Computed values

| crystal | case | theory | remark | result |
|---|---|---|---|---|
| the aqueous oxidation of the Ge-Si bond of Ge(SiH3)(OH)2-SiH3 (a cluster model of SiGe) by HO2⁻ | 1 further explicit water, etchant at 1 mol/L, an alternative to the lowest path found, multistep oxidation | DLPNO-CCSD(T)/CBS//B3LYP-D4 plus ωB97M-V/SMD solvation | this method missed its lab check; rough, as a constrained structure stands in for a saddle; with so few waters the separated reactants lie too high, so the etchant seems too reactive; ωB97M-V's barriers for Ge and SiGe are far above those from measured etch rates | Gibbs free energy of activation ΔG‡ at 25 °C for the greatest climb from the reactants or any previously reached minimum 32.5 kJ/mol |
| HCl attack on an Y(OH)2(H2O)-OY(OH)2(H2O) cluster representing Y2O3 with Y–O bond rupture in aqueous medium | 3 additional explicit water molecules, 1 M preassociated etchant, incoming ligand binds to the metal first | B3LYP-D4/C-PCM | this method missed its lab check; the metal has fewer neighbors than in many solids, so may react far more easily than its film; the metal may hold too few waters; ωB97M-V's barriers on metals are below measured ones; forms with a further bridge, which can be much lower, were left out | free energy difference at 25 °C between the two points that fix the ωB97M-V barrier (upper minus lower) 51.0 kJ/mol |
| H_O in a-InGaZnO4 (cooling rate 3 K/ps) | mean over 3 sites with 1 In + 1 Ga + 1 Zn around the site | DFT-HSE06 | a learned potential made the glass; not checked against measurements; in r2SCAN it would probably ionise first at some sites | lowest elementary-step barrier for H leaving a metal to become a hydroxyl, charge +1 1.19 eV |
| Mg/Ti co-substituted wurtzite Al0.75Sc0.25N with cation-site fractions of 8.33% Mg and 8.33% Ti | unstressed, disorder represented by a single Al28Sc12Ti4Mg4N48 quasirandom cell | DFT-HSE06 | not checked against measurements | a-axis lattice parameter 3.270 Å; unit-cell parameter c 4.979 Å |